Al₃Ti (Imm2) | BLYP | volume: 17.0 Å³/atom
Nb₂LiNaO₆ (R3), shear strain of +2.25% between the [0001] and [1-100] directions | MACE-MPA-0 (machine-learned potential) | energy relative to the unstrained cell: 0.576 meV/atom | shear stress: 0.687 GPa
NbLaO₄ (P-4m2) | MACE-MPA-0+D3(BJ) (machine-learned potential) | energy of formation: -2.99 eV/atom
ordered GaP₀.₆As₀.₄ (R3m) | r²SCAN | hole mass (harmonic mean over directions): 0.203 m_e
Ni₂CoSi₆ (Immm) | MS2 | density of states within about 0.2 eV of the Fermi level: 0.130 states/eV per atom
ZnCu₃Mg₂ (R-3m) | PBE (remark: without LO-TO splitting) | top optical phonon: 313 cm-1
GeSb₂S₄, atomically thin sheet | SCAN (remark: doubtful) | electron affinity: 5.95 eV
Ni₂Co₃Fe₂ (I4mm) | MEAM (force field) | elastic constant C44: 96.90 GPa
NiPtSi₂ (Pmn2₁) | r²SCAN | density of states within about 0.2 eV of the Fermi level: 0.270 states/eV per atom
Ag₂SeBr₆ (Fm-3m) | HSE06@PBE | calculated smallest direct gap: 2.040 eV
Al₂LuLaO₆ (P2₁/c) | SevenNet-l3i5 (machine-learned potential) | bulk modulus: 116 GPa
Bi₂Te₂Se, atomically thin sheet, biaxial in-plane strain ε = +2% | HSE06@PBE (remark: doubtful) | electron affinity: 4.98 eV